## SrMgP2O7 (P21/c)
r2SCAN meta-GGA results
field gradient Vzz (Sr): 4.33 ×10²¹ V/m²
field gradient's asymmetry (Sr): 0.75
quadrupole coupling size (Sr): 31.9 MHz
highest NQR line (Sr): 5.07 MHz
field gradient Vzz (Mg): 2.13 ×10²¹ V/m²
field gradient's asymmetry (Mg): 0.37